r2SCAN meta-GGA predicts that Pb replacing Sb (Pb_Sb) in Rb2SbF5 [Cmcm, orthorhombic] (site fraction 1/4) has a calculated widest gap near the Fermi level of 4.560 eV and a calculated gap between filled and empty levels of 0.730 eV.

r2SCAN meta-GGA predicts that Co2La2Mg(010) surface [Immm, orthorhombic] (11.4 Å thin film) has a mean distance to the nearest neighbour of 2.499 Å, a distance between the film's outermost nuclei of 9.416 Å and a shortest distance between two atoms of 2.190 Å.

DFT (PBEsol) gives In3AuSr3Ge2 [P-62m, hexagonal] a bulk modulus of 52 GPa.

DFT (PBEsol) predicts that the (11-20) surface of Li2Ba2PSb [P-6m2] (4.7 Å film) has an ionization potential of 2.65 eV.

optB88-vdW predicts that Y4SiGeS2(100) surface [I-4m2, tetragonal] (8.5 Å thin film) (remark: doubtful: it includes the strain energy of another functional's geometry) has a surface energy of 0.96 J/m².

v2-sregTM predicts that Sn replacing In (Sn_In) in InVTiC [P-3m1, trigonal] (site fraction 1/8) has a density of states within about 0.4 eV of the Fermi level of 0.543 states/eV per atom.

rev-vdW-DF2 gives a nanosheet of Mg2SeI2 [R-3m, rhombohedral] (1L) an ionization potential of 6.29 eV.

SCAN+rVV10 predicts that Ir replacing Sn (Ir_Sn) in SnCa2O4 [Pbam, orthorhombic] (site fraction 1/4) (remark: doubtful: it includes the strain energy of another functional's geometry) has a substitution energy of 3.60 eV.

DFT-LDA gives a nanosheet of As3Se4 [R-3m, rhombohedral] (2 ML) (remark: doubtful) a density of states within about 0.2 eV of the Fermi level of 0.379 states/eV per atom.

DFT (PBEsol) gives Ag replacing Au (Ag_Au) (5-fold site) in Sn4Au3Sr2Ge [C222, orthorhombic] (site fraction 1/9) a density of states within about 0.4 eV of the Fermi level of 0.343 states/eV per atom.

r2SCAN meta-GGA predicts that Cu replacing Rh (Cu_Rh) (next to 1 P) in Ni2Rh2AsP [P4mm, tetragonal] (site fraction 1/8) has a density of states within about 0.4 eV of the Fermi level of 0.365 states/eV per atom.

HSE06 hybrid DFT gives the (010) surface of CuVO3 [Cm] (9.4 Å film) an electron affinity of 4.61 eV.

BEEF-vdW predicts that Al4Pt4Ba(101) surface [I4/m, tetragonal] (8.2 Å thin film) has a work function of 4.14 eV.

HSE06 hybrid DFT gives a neutral Cd vacancy defect (Vac_Cd) (next to 1 S and 3 Te) in Zn3CdSTe3 [Pm, monoclinic] (calculated in a cell of 32 atoms) a calculated widest gap near the Fermi level of 1.625 eV and a calculated gap between filled and empty levels of 0.000 eV.

DFT (PBEsol) predicts that a neutral Ir vacancy defect (Vac_Ir) in GaIrY2 [P4/mmm, tetragonal] (calculated in a cell of 32 atoms) has a density of states within about 0.4 eV of the Fermi level of 0.531 states/eV per atom.

vdW-DF2 predicts that Pt8Fe2Mn [C2/m, monoclinic] (remark: doubtful: it includes the strain energy of another functional's geometry) has a formation energy of -0.09 eV per atom.

MACE-MPA-0 (machine-learned potential) predicts that CrNbMo4W2C8 [Cm, monoclinic] has a formation energy of -0.08 eV per atom.

HSE06+D3 gives a nanosheet of TeSe2 [R-3m, rhombohedral] (2 ML) an ionization potential of 5.84 eV.

r2SCAN meta-GGA predicts that Ta4N5(100) surface [I4/m, tetragonal] (13.6 Å thin film) has a mean distance to the nearest neighbour of 2.059 Å, a distance between the film's outermost nuclei of 13.14 Å and a shortest distance between two atoms of 1.933 Å.

DFT (PBEsol) gives In replacing Si (In_Si) in Ti2Zr2GeSi [P4mm, tetragonal] (site fraction 1/4) a density of states within about 0.4 eV of the Fermi level of 0.876 states/eV per atom.

HSE06 hybrid DFT predicts that SnGa4Mg2GeN8 [Amm2, orthorhombic] has a density of 5.414 g/cm³, a mean distance to the nearest neighbour of 1.913 Å, a lattice constant a of 6.537 Å, a lattice constant b of 6.478 Å, a lattice constant c of 9.139 Å and a mean distance from Sn to its 4 nearest neighbours of 2.045 Å.

PET-OMat-S (machine-learned potential) predicts that Ni2MgH3(110) surface [Cmce, orthorhombic] (4.0 Å thin film) has a surface energy of 0.81 J/m².

DFT-LDA predicts that the (11-20) surface of Sc4Ir3Ag [R-3m] (11.4 Å film) has a work function of 3.60 eV.

rVV10 predicts that Cl substituting for S (site 3 of 3) in HfSn3S3Se5 [P3m1] (1 in 9) (remark: doubtful) has a substitution energy of -0.52 eV.

r2SCAN+D3(BJ) predicts that Pt3TiS3Te4Se [Cm, monoclinic] has a mean distance from Se to its 3 nearest neighbours of 2.641 Å and a mean distance from Te to its 3 nearest neighbours of 2.696 Å.

rev-vdW-DF2 predicts that a neutral In vacancy (next to 1 N) in In3Ga3N4As2 [Cm] (36-atom cell, from the pure elements) (remark: doubtful: it includes the strain energy of another functional's geometry) has a formation energy of -0.63 eV.

OFR2 predicts that Ga substituting for Pt in 1T-PtS2 [P-3m1] (1 in 9) (remark: doubtful: it includes the strain energy of another functional's geometry) has a substitution energy of 0.02 eV.

MACE-MPA-0 (machine-learned potential) predicts that BaSr2TeS2 [Cc] has a volume of 33.4 Å³ per atom.

MACE-MPA-0 (machine-learned potential) gives Hg replacing Zn (Hg_Zn) (site 6 of 8) in ordered ZnS0.625Te0.375 [P3m1, trigonal] (site fraction 1/32) a substitution energy of 1.24 eV.

r2SCAN+SOC gives a neutral Nb vacancy defect (Vac_Nb) (next to 8 Nb) in Nb8Ta [I4/mmm, tetragonal] (calculated in a cell of 27 atoms) a density of states within about 0.4 eV of the Fermi level of 1.290 states/eV per atom.

DFT-LDA gives Y3Cu [P4/mmm] (remark: doubtful: it includes the strain energy of another functional's geometry) a formation energy of 0.00 eV per atom.

DFT (PBEsol) predicts that Ge replacing As (Ge_As) (8-fold site) in Ti4Zr3As4 [Immm, orthorhombic] (doped with 8.33% germanium) has a density of states within about 0.4 eV of the Fermi level of 0.696 states/eV per atom.